DFT results

At the HSEsol level, the (11-20) surface of CsClF6 in R-3 (3.9 Å film) shows a theoretical smallest direct gap of 4.103 eV.